First-principles data

Calculations on neutral H_i in Hg4SSe2Te (space group #121) (32-atom cell) with optB88-vdW yield a calculated gap between filled and empty levels of 0.000 eV.